Calculated properties

DFT-HSE06 gives BaSrCa2Cu2N2 (space group Amm2) a cell volume per atom of 22.7 Å³/atom. HSE12 gives a sheet of monoclinic InGaSe3 (space group P21/m, no. 11) (layer count 3) (remark: doubtful) a valence band maximum below the vacuum level of 6.26 eV. DFT-r2SCAN predicts that Se substituting for O (next to 2 Ta) in Ca2Ta2O7 (space group Fd-3m) (1 in 28) has an energy of substitution of 6.09 eV. DFT (LDA) gives the (11-20) surface of BaSrF2 (space group R-3m) (11.0 Å film) (remark: doubtful: it includes the strain energy of another functional's geometry) a γ_surf of 0.43 J m-2. DFT-r2SCAN predicts that tetragonal Ta2WAl (space group P4/mmm, no. 123) has a density of states within about 0.4 eV of the Fermi energy of 0.519 states/eV per atom, a Voigt–Reuss–Hill shear modulus of 97.39 GPa, a Young's modulus (Voigt–Reuss–Hill average) of 252.8 GPa, a C11 of 294.4 GPa, a C12 of 178.6 GPa and a C13 of 147.7 GPa. DFT-HSE06 predicts that the orthorhombic AgHgSI (010) surface (space group P212121, no. 19) (d_slab = 7.6 Å) has a calculated lowest direct band-gap energy E_dir of 2.859 eV. r2SCAN+D3(BJ)-ATM gives the hexagonal NbMoRuC (11-20) surface (space group P-6m2, no. 187) (d_slab = 4.5 Å) a work function Φ of 3.93 eV. MACE-MPA-0 (machine-learned potential) predicts that Mo2Si3C5 (space group Imm2) has a formation energy from the elements of 0.20 eV per atom.